Calculated properties

crystal  symmetry  system  theory  DOS near E_F (about ±0.4 eV) [states/eV per atom]
SnAg6Sb  P4/mmm, #123  In_{Sn}, substitution level 1/4  r2SCAN meta-GGA  0.279